First-principles data

Ta (Im-3m), free-standing 0.57 nm diameter [111] nanowire, 4 atoms per repeat / r2SCAN meta-GGA (remark: not checked against measurements; partly reconstructed from the ideal cut; magnetic here, unlike the bulk, perhaps spuriously) / excess energy over the bulk crystal (0 K) 2.352 eV/atom / excess energy per nominal surface area (0 K) 2.95 J/m²
Ag (elemental silver) (Fm-3m), free-standing [110] nanowire (d = 1.32 nm), 23-atom repeat unit / r2SCAN meta-GGA (remark: not checked against measurements) / excess energy over the bulk crystal (0 K) 0.336 eV/atom / excess energy per nominal surface area (0 K) 1.03 J/m²
CoAl (cobalt monoaluminide) (Pm-3m), free-standing [111] nanowire (d = 1.06 nm), Al19Co19 per period, 38 atoms in total / GGA-PBEsol (remark: not checked against measurements) / excess energy over the bulk crystal (0 K) 0.735 eV/atom / excess energy per nominal surface area (0 K) 2.76 J/m²
TiN (titanium mononitride) (Fm-3m), freestanding 0.21 nm (100) film, 1 ML thick / RPBE on rescaled r²SCAN geometries (remark: not checked against measurements) / excess energy over the bulk crystal (0 K) 0.905 eV/atom / excess energy per nominal surface area (0 K) 1.59 J/m²
Rh (metallic rhodium) (Fm-3m), free-standing [111] nanowire (d = 0.56 nm), 12-atom repeat unit / PBEsol on rescaled r²SCAN geometries (remark: not checked against measurements) / excess energy over the bulk crystal (0 K) 1.887 eV/atom / excess energy per nominal surface area (0 K) 3.14 J/m²
CuAl2 (I4/mcm), free-standing 0.49 nm diameter [110] nanowire, 11 atoms per repeat, as Al7Cu4 / RPBE on rescaled r²SCAN geometries (remark: not checked against measurements; partly reconstructed from the ideal cut) / excess energy over the bulk crystal (0 K, surplus atoms referred to Cu metal) 0.962 eV/atom / excess energy per nominal surface area (0 K, surplus atoms referred to Cu metal) 1.26 J/m²
WC (P-6m2), free-standing 0.6 nm diameter [2-1-10] nanowire, 8 atoms per repeat, as W4C4 / PBEsol on rescaled r²SCAN geometries (remark: not checked against measurements) / excess energy over the bulk crystal (0 K) 1.816 eV/atom / excess energy per nominal surface area (0 K) 4.24 J/m²
Mo2N (I41/amd), free-standing 0.48 nm diameter [001] nanowire, 12 atoms per repeat, as Mo8N4 / PBEsol on rescaled r²SCAN geometries (remark: not checked against measurements) / excess energy over the bulk crystal (0 K) 1.679 eV/atom / excess energy per nominal surface area (0 K) 2.74 J/m²
Mo (Im-3m), free-standing 1.78 nm thick (110) film, 8 atomic layers / PBEsol on rescaled r²SCAN geometries (remark: not checked against measurements) / excess energy over the bulk crystal (0 K) 0.340 eV/atom / excess energy per nominal surface area (0 K) 3.15 J/m²